Simulation summary

We ran PBEsol on Au₂Ag₈In(001) (#12) (d_slab = 18.7 Å) and found that its workfunction is 4.43 eV.
When platinum replacing palladium (site 4 of 4) in Nb₂Pd₉In (#123) (1/18 substitution) is calculated with r2SCAN, the DOS near EF (about ±0.4 eV) is 0.734 states/eV per atom.
When Ti₃VC₂P₂ (#156) is calculated with PET-MAD-S 1.6 (machine-learned potential), the formation energy from the elements is -1.11 eV atom⁻¹.
When Zr2Ta3Si4 (P21/c) is calculated with r2SCAN, the a is 6.855 Å, the b-axis lattice constant is 6.850 Å, the c lattice constant is 6.699 Å, the theoretical density is 9.366 g/cm^3, the ⟨dNN⟩ is 2.564 Å and the β angle of the conventional unit cell is 109.2 °.
Experimentally, undoped SiO2 (amorphous, fused silica) has a band gap of 8.9 eV. We ran r2SCAN on iron replacing silicon in SiO₂ (silica) (#122) (dopant: Fe, 12.5%) and found that its theoretical largest energy gap near the Fermi level is 2.480 eV and its theoretical ε(lowest unoccupied) − ε(highest occupied) is 0.963 eV.
We ran PBEsol on the (100) surface of BaSrZnP2 (Cmc21) (8.5 Å film) and found that its electron affinity χ is 2.48 eV.
When a neutral hafnium vacancy (site 1 of 4) in a sheet of Hf₄TiSSe₉ (30 atoms per supercell) is calculated with r2SCAN (remark: doubtful: the cell, or its vacuum, may be too small for this result), the avg. 1NN radial relaxation around the defect (+ outward, − inward) is 0.102 Å and the displacement d_max of the most displaced host atom is 0.715 Å.
We ran r2SCAN on cadmium replacing silicon (site 2 of 2) in orthorhombic iron disilicide (dopant: Cd, 3.12%) and found that its theoretical ε(lowest unoccupied) − ε(highest occupied) is 0.000 eV.
When Y₅Au₂Sb (#140) is calculated with LDA, the DOS near EF (about ±0.4 eV) is 0.941 states/eV per atom.
When neutral copper on the aluminum site in Cu₄Al₃ (#148) (28 atoms per supercell) is calculated with mBEEF, the DOS near EF (about ±0.4 eV) is 0.181 states/eV per atom.
When La₅Ag₂In (#140) is calculated with HSE06, the DOS near EF (about ±0.4 eV) is 0.997 states/eV per atom.
When a neutral gallium vacancy in Ag₄GaSn (#12) (24 atoms per supercell) is calculated with r2SCAN, the avg. 1NN radial relaxation around the defect (+ outward, − inward) is -0.089 Å and the displacement d_max of the most displaced host atom is 0.274 Å.
We ran r2SCAN on niobium replacing tantalum in Ta₂MoMn (#123) (1/16 substitution) and found that its energy of substitution is 0.20 eV.
When MoInO₄ (#14) is calculated with PET-OMat-S (machine-learned potential), the lowest ω_opt(Γ) (< 0 if imaginary) is 64.77 1/cm.
We ran BEEF-vdW on Au2CuIn (I4/mmm) and found that its DOS near EF (about ±0.2 eV) is 0.277 states/eV per atom and its ⟨vF⟩ is 13.41 10⁵ m/s.
When GaAl₃PSb₃ (#160) is calculated with PBEsol, the formation energy from the elements is -0.14 eV atom⁻¹.
We ran PBEsol on iron replacing platinum in RuPtNi₂ (#123) (1/8 substitution) and found that its DOS near EF (about ±0.4 eV) is 1.286 states/eV per atom, its spin polarization ratio near the Fermi energy is -2.40 %, its net spin magnetic moment per cell is 2.912 μ_B and its maximum local spin moment is 2.848 μ_B.
When Y₄ScAs₅(001) (#87) (d_slab = 8.5 Å) is calculated with HSE06, the theoretical electronic band gap is 0.00 eV.
When a neutral barium vacancy in Ba₂SnTe₃ (#164) (24 atoms per supercell) is calculated with HSE06 (remark: doubtful: the cell, or its vacuum, may be too small for this result), the avg. 1NN radial relaxation around the defect (+ outward, − inward) is 0.232 Å and the displacement d_max of the most displaced host atom is 0.338 Å.
We ran HSE06 on Ta substituting for U in UAgCu4 (F-43m) (1 in 4) (remark: not the ground state) and found that its net spin magnetic moment per cell is 6.614 μ_B and its maximum local spin moment is 1.987 μ_B.
We ran r2SCAN on gallium replacing silicon (site 4 of 6) in Sn₂Ge₂Si₃ (#8) (1/18 substitution) and found that its theoretical ε(lowest unoccupied) − ε(highest occupied) is 0.000 eV.
We ran r2SCAN on neutral nickel on the magnesium site (site 1 of 3) in Mg₅Pt₆Ni (#71) (36 atoms per supercell) and found that its spin polarization ratio near the Fermi energy is -37.53 %, its net spin magnetic moment per cell is 3.947 μ_B and its maximum local spin moment is 0.954 μ_B.
We ran r2SCAN on InAl₂BP₄ (#160) and found that its a is 3.788 Å and its c lattice constant is 37.86 Å.
We ran rev-vdW-DF2 on Tl₅InS₄ (#12) and found that its formation energy from the elements is -0.47 eV atom⁻¹.